First-principles data

[r2SCAN+rVV10] P-capped Si(001)-2×1, clean, neutral In atom on Si's site, cell area 2.36 nm² (remark: includes a rearrangement of the surface): mean length of the In atom's bonds to the host (in the third atomic layer (under a dimer row)) = 2.50 Å